DFT results

1. polar orthorhombic (Pca21) HfO2 with Ba on 6.25% of the cation sites and Mo on 6.25% of the cation sites, stress-free, one quasi-random Hf28Ba2Mo2O64 cell, uniform polarization reversal with the polar and spacer layers swapping roles: LDA (remark: not checked against measurements) switching barrier 32.4 meV per formula unit, energy of the reversed state relative to the start, with the dopants left in place -8.2 meV per formula unit, spontaneous polarization (half the charge switched along c) 54.6 μC/cm²
2. orthorhombic (Pca2_1) ZrO2(111) ferroelectric capacitor with Ru(0001) electrodes at zero bias, 6 cation planes thick, hcp Ru strained to fit the film, abrupt single-domain model, polarization counted from cubic fluorite, with 1 O added for each outermost cation at its top interface, polarized away from the top interface: PBEsol with a finer k-mesh on r2SCAN+rVV10 geometries (remark: the same calculation in HSE06 missed its lab check) electron barrier (interface that the polarization points away from) 2.09 eV, electron barrier (interface that the polarization points toward) 1.66 eV, hole barrier (interface that the polarization points away from) 1.73 eV, hole barrier (interface that the polarization points toward) 2.16 eV